DFT results

Formula	Theory	Remark	Heat of reaction at 298 K (ΔH) [eV]
reaction of gaseous TaCl5 with 13/2 SiHCl3(g) to give solid TaSi2, 9/2 SiCl4(g) and 13/2 HCl(g)	ωB97M-V with measured sublimation enthalpies and rev-vdW-DF2's formation energy of the solid	this method missed its lab check	2.94